With r2SCAN, we obtain for a (001)-oriented slab of Mn4GeS8 (about 14 Å thick, orientation given in the ordered crystal's axes, with selenium in place of the outermost sulfur) a DOS within ~0.2 eV of EF of 0.214 states/eV per atom, a spin polarisation in the vicinity of the Fermi level of 81.39 % and a maximum local spin moment of 2.963 μ_B.

Calculations on neutral V_O (next to 2 In and 1 Tl) in K2TlInO4 (P2/m) (32-atom supercell, elemental reference states) with r2SCAN yield an E_f of 3.46 eV.

With PBEsol, we obtain for the (10-10) surface of LaScNi2Sn2 (P-3m1) (3.8 Å film) a WF of 4.40 eV.

Calculations on a neutral Mn-on-Co antisite in CrMn2Co (P4/mmm) (32-atom cell) with r2SCAN (remark: doubtful: a label or description may not fit the structure that was computed) yield an average outward relaxation of the first-neighbor shell around the defect of 0.031 Å.

Calculations on an isolated sheet of SnTeS4 (C2/m) (thickness of 3 layers) with SG4 yield a directional harmonic mean hole mass ⟨1/mh*⟩⁻¹ of 0.493 mₑ.

With LDA, we obtain for InBiS2(010) surface (C2/m) (film thickness 9.3 Å) a DOS within ~0.2 eV of EF of 0.152 states/eV per atom.

With PBEsol, we obtain for Cu_Ag in SrAg2GaGe (I4mm) (1 of 10 replaced) a DOS within ~0.4 eV of EF of 0.401 states/eV per atom.

With HSE06, we obtain for neutral V_O (site 2 of 6) in ZrTiGe4O12 (C2) (36-site supercell) an average outward relaxation of the first-neighbor shell around the defect of -0.054 Å and a maximum host-atom displacement of 0.357 Å.

With HSE06, we obtain for MgLaNi2P2(11-20) surface (P-3m1) (film thickness 5.9 Å) a computed band gap Eg of 0.00 eV.

Calculations on FePt2Zn(110) surface (P4/mmm) (film thickness 3.9 Å) with PBEsol yield a DOS within ~0.2 eV of EF of 0.798 states/eV per atom and a maximum local spin moment of 3.092 μ_B.

With LDA, we obtain for an isolated sheet of MgCd2Cl6 (C2/m) (number of layers: 1) a computed smallest direct gap of 3.955 eV.

Calculations on Ti3V2N4(001) surface (C2/m) (film thickness 18.6 Å) with LDA yield a WF of 4.05 eV.